Computed values

GGA-PBEsol gives NiErAs in F-43m an elastic stiffness coefficient c12 of 62.80 GPa, an elastic stiffness coefficient c44 of 32.48 GPa, a maximum site-projected spin moment of 2.687 μ_B, a Hill-averaged Poisson ratio of 0.321, a polycrystalline P-wave velocity of 4.155 km/s and a polycrystalline shear wave velocity of 2.131 km/s. GGA-PBEsol gives GaMnSc2 in P4/mmm an elastic stiffness coefficient c12 of 86.05 GPa, an elastic stiffness coefficient c13 of 67.45 GPa, an elastic stiffness coefficient c33 of 104.9 GPa, an elastic stiffness coefficient c44 of 69.41 GPa, a maximum site-projected spin moment of 1.538 μ_B and a Hill-averaged Poisson ratio of 0.287. GGA-PBEsol predicts that Ni7Si in Fm-3m has an elastic stiffness coefficient c12 of 193.1 GPa, an elastic stiffness coefficient c44 of 137.6 GPa, a Hill-averaged Poisson ratio of 0.314, a polycrystalline P-wave velocity of 6.445 km/s, a polycrystalline shear wave velocity of 3.353 km/s and a Debye temperature from elastic constants of 512.4 K. GGA-PBEsol gives CsCl-type plutonium telluride an elastic stiffness coefficient c12 of 42.63 GPa, an elastic stiffness coefficient c44 of 39.16 GPa, a maximum site-projected spin moment of 5.375 μ_B, a Hill-averaged Poisson ratio of 0.261, a polycrystalline P-wave velocity of 3.154 km/s and a polycrystalline shear wave velocity of 1.794 km/s. GGA-PBEsol gives Fe2CoGe in F-43m an elastic stiffness coefficient c12 of 196.2 GPa, an elastic stiffness coefficient c44 of 136.2 GPa, a maximum site-projected spin moment of 2.621 μ_B, an E_MCA (positive: easy axis, negative: easy plane) of 0.000 meV per atom, a MAE per unit volume (positive for easy-axis anisotropy) of 0.000 MJ/m³ and an orbital moment m_orb of the most strongly magnetic element of 0.034 μ_B. r²SCAN gives MnFeRhGe in F-43m an elastic stiffness coefficient c12 of 110.8 GPa, an elastic stiffness coefficient c44 of 116.0 GPa, a maximum site-projected spin moment of 3.370 μ_B, a Hill-averaged Poisson ratio of 0.268, a polycrystalline P-wave velocity of 5.026 km/s and a polycrystalline shear wave velocity of 2.830 km/s. rVV10 gives VMnFeGa in F-43m an elastic stiffness coefficient c12 of 157.9 GPa, an elastic stiffness coefficient c44 of 132.8 GPa, a maximum site-projected spin moment of 0.853 μ_B, an E_MCA (positive: easy axis, negative: easy plane) of 0.000 meV per atom, a MAE per unit volume (positive for easy-axis anisotropy) of 0.000 MJ/m³ and an orbital moment m_orb of the most strongly magnetic element of 0.031 μ_B. GGA-PBEsol gives CoFeTiGe in F-43m an elastic stiffness coefficient c12 of 191.8 GPa, an elastic stiffness coefficient c44 of 118.6 GPa, a maximum site-projected spin moment of 0.629 μ_B, a Hill-averaged Poisson ratio of 0.338, a polycrystalline P-wave velocity of 6.311 km/s and a polycrystalline shear wave velocity of 3.120 km/s.